According to r²SCAN, iron molybdenum oxide (Fe4Mo2O13) (space group #148) has a volume of 13.0 Å³ per atom.
At the r²SCAN level, IrAl3 intermetallic (space group #194) shows a volume of 15.3 Å³ per atom.